Computed values

| compound | space group | method | result |
|---|---|---|---|
| WSbO5F | Cc | r2SCAN | volumetric mass density 4.91 g/cm^3; energy relative to the most stable decomposition products 10 meV per atom; E_coh 5.21 eV/atom |
| CoK2Br4 | P21/m | r²SCAN+rVV10 | net magnetization 0.00 Bohr magnetons per atom |
| Li5Hg2As3Se12 | I-4 | r2SCAN | formation energy -0.55 eV/atom |
| HfMoO5 | C2/c | PBE | formation energy -2.56 eV/atom |